Calculated properties

RhAl (space group #221), ruthenium impurity atoms dissolved, rich limits set by the pure elements or spontaneous vacancies, ignoring other compounds / r2SCAN (remark: this method missed its lab check) / Q (V_Rh mechanism, equilibrium, Rh-rich, from the most stable site) 6.03 eV / equilibrium E_a for Rh-vacancy-assisted diffusion from the ground-state site, Al-rich 4.25 eV